Computed values

hexagonal La$_2$O$_3$(0001) hydroxylated to 10.0 OH groups/nm², O atom (in C7H12NOZr; bonded to H and Zr; accepting 2 H bonds from O) of the adsorbed product of the step O-Zr(C5H5)(NMe2)2* + H2O → O-Zr(C5H5)(NMe2)(OH)* + HNMe2 (earlier: ZrCp(NMe2)3 binds at O-H and loses NMe2 as HNMe2), coverage 0.83 per nm²
functional: r²SCAN ΔSCF on r²SCAN+rVV10 geometries
remark: not checked against measurements; one of several forms of this termination; the surface is metastable, as it has a lower form; the product may have lower forms
initial-state O 1s chemical shift referenced to O bonded to 2 H atoms in the free H$_2$O molecule: -2.00 eV

α-cristobalite SiO2(101) with 2.4 OSiMe3 and 2.4 OH per nm², O atom (in a molecule with no bond to the surface; bonded to H and O; donating an H bond to O; one of 2 alike) of intact adsorbed H2O2, coverage 0.61 per nm²
functional: r²SCAN ΔSCF on r²SCAN+rVV10 geometries
remark: not checked against measurements; one of several forms of this termination; at best metastable, as a reacted form is lower
ΔE$_{IS}$(O 1s) relative to O bonded to H and O in gaseous H$_2$O$_2$: -0.76 eV